Calculated properties

Han purple (BaCuSi2O6) in I4/mmm was studied in r2SCAN+rVV10, where its E_f equals -2.73 eV atom⁻¹.
Within optB86b-vdW, F3 H1 Si1 in Cmm2 is found to have an E_f of -2.39 eV atom⁻¹.
La4 O9 Y2 in C2/m was studied in PBE, where its E_f equals -3.44 eV atom⁻¹.
Cs2KTiF6 in Immm was studied in r2SCAN+U, where its E_f equals -3.38 eV atom⁻¹.
In1 Rh2 Y2 in P4/mbm was studied in PBE, where its E_f equals -0.75 eV atom⁻¹.
Cr3 Na3 O8 Pb1 in R-3m was studied in r2SCAN+U, where its E_f equals -1.96 eV atom⁻¹.
MgMoO4 in Amm2 was studied in HSE06, where its E_f equals -2.23 eV atom⁻¹. Measurements on MgMoO4 (C2/m) find a formation enthalpy of -329.9 kcal/mol (298 K).
Ag3 Au1 O2 in R-3m was studied in r2SCAN+rVV10, where its E_f equals 0.16 eV atom⁻¹.
Within HSE06, Mn2 O3 Zn1 in P-3m1 is found to have an E_f of -1.73 eV atom⁻¹.
Fe1 S1 Se1 in P21/c was studied in r²SCAN, where its E_f equals -0.39 eV atom⁻¹.
MgBe2As2 in P-3m1 was studied in PBE, where its E_f equals -0.33 eV atom⁻¹.
Within r2SCAN+U, Cs5 F11 Fe2 Rb2 in Cmmm is found to have an E_f of -2.79 eV atom⁻¹.